Computed values

Q: What does PBEsol on r²SCAN+rVV10 geometries give for a vacuum-separated ZrO2 (112) slab containing 8 cation planes and constructed from the tetragonal structure (space group P42/nmc) (3 adsorbed H2O per face per 37 Å² surface unit cell, indices based on a 3.6 × 3.6 × 5.2 Å unit cell) (remark: not checked against measurements; it may have no barrier to the lower form; only metastable)?
A: The total energy referenced to the bulk monoclinic (P21/c) crystal and isolated H2O molecules at T = 0 K is -1.1 meV per cation.

Q: What does PBEsol on r²SCAN+rVV10 geometries give for a freestanding nanosheet of polar Pmn2_1-phase HfO2 with (110) faces and 5 cation layers (2 adsorbed H2O per face per 47 Å² surface unit cell, indices based on a 3.4 × 5.1 × 3.8 Å unit cell) (remark: not checked against measurements)?
A: The total energy referenced to the bulk monoclinic (P21/c) crystal and isolated H2O molecules at T = 0 K is 208.1 meV per cation and the energy of the uncleaved crystal above the bulk monoclinic phase (space group P21/c) is 115.1 meV per cation.